DFT results

- Sr₂Mn₂O₅ (space group Pbam, #55): r²SCAN+U Sr root mean square displacement (1D RMSD) at 298 K 0.074 angstrom, Mn root mean square displacement (1D RMSD) at 298 K 0.058 angstrom, O root mean square displacement (1D RMSD) at 298 K 0.084 angstrom
- BaPr₂CoS₅ (space group I4/mcm, #140): r2SCAN Ba root mean square displacement (1D RMSD) at 298 K 0.111 angstrom, Pr root mean square displacement (1D RMSD) at 298 K 0.084 angstrom, Co root mean square displacement (1D RMSD) at 298 K 0.090 angstrom, S root mean square displacement (1D RMSD) at 298 K 0.101 angstrom
- FeIn₂PuO₈ (space group Cmmm, #65): r²SCAN+U Fe root mean square displacement (1D RMSD) at 298 K 0.095 angstrom, In root mean square displacement (1D RMSD) at 298 K 0.068 angstrom, Pu root mean square displacement (1D RMSD) at 298 K 0.056 angstrom, O root mean square displacement (1D RMSD) at 298 K 0.089 angstrom
- Ba3Sr2CaTe6 (space group C2/m): r²SCAN+rVV10 Ba root mean square displacement (1D RMSD) at 298 K 0.110 angstrom, Sr root mean square displacement (1D RMSD) at 298 K 0.110 angstrom, Ca root mean square displacement (1D RMSD) at 298 K 0.119 angstrom, Te root mean square displacement (1D RMSD) at 298 K 0.108 angstrom
- La3BiS6 (space group R-3): r²SCAN+rVV10 La root mean square displacement (1D RMSD) at 298 K 0.105 angstrom, Bi root mean square displacement (1D RMSD) at 298 K 0.107 angstrom, S root mean square displacement (1D RMSD) at 298 K 0.116 angstrom
- Zr2Co2In (space group P4/mbm): r2SCAN Zr root mean square displacement (1D RMSD) at 298 K 0.073 angstrom, Co root mean square displacement (1D RMSD) at 298 K 0.078 angstrom, In root mean square displacement (1D RMSD) at 298 K 0.078 angstrom
- BiB₂O₄(OH) (space group P3₁, #144): r2SCAN Bi root mean square displacement (1D RMSD) at 298 K 0.091 angstrom, H root mean square displacement (1D RMSD) at 298 K 0.151 angstrom, B root mean square displacement (1D RMSD) at 298 K 0.076 angstrom, O root mean square displacement (1D RMSD) at 298 K 0.093 angstrom
- RbCrV₂O₇ (space group P2/c, #13): r²SCAN+U Rb root mean square displacement (1D RMSD) at 298 K 0.124 angstrom, Cr root mean square displacement (1D RMSD) at 298 K 0.067 angstrom, V root mean square displacement (1D RMSD) at 298 K 0.070 angstrom, O root mean square displacement (1D RMSD) at 298 K 0.088 angstrom
- PdH₂S₄O₁₄ (space group P2₁/c, #14): r²SCAN+rVV10 Pd root mean square displacement (1D RMSD) at 298 K 0.110 angstrom, H root mean square displacement (1D RMSD) at 298 K 0.185 angstrom, S root mean square displacement (1D RMSD) at 298 K 0.116 angstrom, O root mean square displacement (1D RMSD) at 298 K 0.144 angstrom
- rhodochrosite (MnCO3) (space group R-3c): r²SCAN+U Mn root mean square displacement (1D RMSD) at 298 K 0.083 angstrom, C root mean square displacement (1D RMSD) at 298 K 0.077 angstrom, O root mean square displacement (1D RMSD) at 298 K 0.093 angstrom
- In₄SbAs₃ (space group P4̄3m, #215): r²SCAN+rVV10 In root mean square displacement (1D RMSD) at 298 K 0.115 angstrom, Sb root mean square displacement (1D RMSD) at 298 K 0.106 angstrom, As root mean square displacement (1D RMSD) at 298 K 0.105 angstrom
- SrB2S4 (space group P21/c): r2SCAN Sr root mean square displacement (1D RMSD) at 298 K 0.118 angstrom, B root mean square displacement (1D RMSD) at 298 K 0.091 angstrom, S root mean square displacement (1D RMSD) at 298 K 0.095 angstrom
- SmZrF7 (space group P21/c): r2SCAN Sm root mean square displacement (1D RMSD) at 298 K 0.077 angstrom, Zr root mean square displacement (1D RMSD) at 298 K 0.078 angstrom, F root mean square displacement (1D RMSD) at 298 K 0.131 angstrom
- olivine-type Ca₂SiSe₄: r²SCAN+rVV10 Ca root mean square displacement (1D RMSD) at 298 K 0.127 angstrom, Si root mean square displacement (1D RMSD) at 298 K 0.104 angstrom, Se root mean square displacement (1D RMSD) at 298 K 0.120 angstrom
- CsAg4Cl7 (space group Immm): r²SCAN+rVV10 Cs root mean square displacement (1D RMSD) at 298 K 0.177 angstrom, Ag root mean square displacement (1D RMSD) at 298 K 0.144 angstrom, Cl root mean square displacement (1D RMSD) at 298 K 0.162 angstrom
- Mg2ZnF6 (space group P-3m1): r2SCAN Mg root mean square displacement (1D RMSD) at 298 K 0.086 angstrom, Zn root mean square displacement (1D RMSD) at 298 K 0.091 angstrom, F root mean square displacement (1D RMSD) at 298 K 0.095 angstrom
- Ba2LuSbO6 (space group Fm-3m): r2SCAN Ba root mean square displacement (1D RMSD) at 298 K 0.079 angstrom, Lu root mean square displacement (1D RMSD) at 298 K 0.056 angstrom, Sb root mean square displacement (1D RMSD) at 298 K 0.049 angstrom, O root mean square displacement (1D RMSD) at 298 K 0.092 angstrom
- Ba₄OBr₆ (space group P6₃mc, #186): r²SCAN+rVV10 Ba root mean square displacement (1D RMSD) at 298 K 0.124 angstrom, O root mean square displacement (1D RMSD) at 298 K 0.117 angstrom, Br root mean square displacement (1D RMSD) at 298 K 0.144 angstrom
- 4Ha-NbSe₂: r²SCAN+rVV10 Nb root mean square displacement (1D RMSD) at 298 K 0.079 angstrom, Se root mean square displacement (1D RMSD) at 298 K 0.081 angstrom
- Ca₄SbAsO (space group I4mm, #107): r2SCAN Ca root mean square displacement (1D RMSD) at 298 K 0.103 angstrom, Sb root mean square displacement (1D RMSD) at 298 K 0.088 angstrom, As root mean square displacement (1D RMSD) at 298 K 0.093 angstrom, O root mean square displacement (1D RMSD) at 298 K 0.093 angstrom
- ErBi₂O₄I (space group P4/mmm, #123): r2SCAN Er root mean square displacement (1D RMSD) at 298 K 0.077 angstrom, Bi root mean square displacement (1D RMSD) at 298 K 0.075 angstrom, O root mean square displacement (1D RMSD) at 298 K 0.085 angstrom, I root mean square displacement (1D RMSD) at 298 K 0.114 angstrom
- Ga2Se3 (space group I41md): r²SCAN+rVV10 Ga root mean square displacement (1D RMSD) at 298 K 0.118 angstrom, Se root mean square displacement (1D RMSD) at 298 K 0.134 angstrom
- Li3PS4 (space group Pmn21): r2SCAN Li root mean square displacement (1D RMSD) at 298 K 0.158 angstrom, P root mean square displacement (1D RMSD) at 298 K 0.107 angstrom, S root mean square displacement (1D RMSD) at 298 K 0.129 angstrom
- CuCd₂GaSe₄ (space group I4̄2m, #121): r²SCAN+rVV10 Cu root mean square displacement (1D RMSD) at 298 K 0.144 angstrom, Cd root mean square displacement (1D RMSD) at 298 K 0.134 angstrom, Ga root mean square displacement (1D RMSD) at 298 K 0.109 angstrom, Se root mean square displacement (1D RMSD) at 298 K 0.112 angstrom